First-principles data

trigonal B2Al4P5As (P3m1) by DFT-LDA => effective mass of electrons 0.39 mₑ
tetragonal AlCu2BSe4 (I-4) by r²SCAN => elastic constant C33 120.8 GPa, elastic constant C44 53.29 GPa, ν_VRH 0.291, longitudinal sound speed in the polycrystalline material 5.132 km/s, shear sound speed (polycrystalline) 2.785 km/s, Debye temperature from elastic constants 345.5 K